Within MACE-MPA-0 (machine-learned potential), the (10-10) surface of LiCl in P63mc (13.6 Å film) is found to have a specific surface energy of 0.20 J/m2.
Within LAK, the (100) surface of CaMnO3 in Pnma (7.9 Å film) (remark: not the ground state; doubtful: it includes the strain energy of another functional's geometry) is found to have a specific surface energy of 1.35 J/m2.
Within rSCAN, a (11-20)-oriented surface of Al2NP in P3m1, trigonal (8.6 Å film) (remark: doubtful: it includes the strain energy of another functional's geometry) is found to have a specific surface energy of 0.38 J/m2.
Within GGA-PBEsol, the (100) surface of CoCu4 in C2/m (11.0 Å film) is found to have a specific surface energy of 2.05 J/m2.
The (110) surface of γ-TiAl in P4/mmm (12.0 Å film) was studied in GGA-PBE, where its specific surface energy equals 1.63 J/m2.
Within GGA-PBEsol, a (110)-oriented surface of RhNiAl2 in P4/mmm, tetragonal (4.1 Å film) is found to have a specific surface energy of 1.98 J/m2.
Within MACE-MPA-0 (machine-learned potential), a (100)-oriented surface of TiNbP2 in Imm2, orthorhombic (8.3 Å film) is found to have a specific surface energy of 2.35 J/m2.
Within PET-MAD-S 1.6 (machine-learned potential), a (100)-oriented surface of orthorhombic tungsten phosphide (11.4 Å film) is found to have a specific surface energy of 2.45 J/m2.
Within MACE-MPA-0 (machine-learned potential), a (010)-oriented surface of IrPt in Pmmn, orthorhombic (11.6 Å film) is found to have a specific surface energy of 2.41 J/m2.
Within revPBE+D3(BJ), a (11-20)-oriented surface of CuPt-ordered GaAlAs2 (10.1 Å film) (remark: doubtful: it includes the strain energy of another functional's geometry) is found to have a specific surface energy of 1.03 J/m2.
The (111) surface of Al3Co in Pm-3m (10.8 Å film) was studied in r²SCAN (remark: doubtful: it includes the strain energy of another functional's geometry), where its specific surface energy equals 0.88 J/m2.
A (010)-oriented surface of silica (SiO2) in Cc, monoclinic (4.4 Å film) was studied in non-SCC DFTB (tight binding), where its specific surface energy equals 0.70 J/m2. Experiment gives SiO2 (phase not stated) a mean surface energy of 0.287 J/m² (surface free energy in vacuo).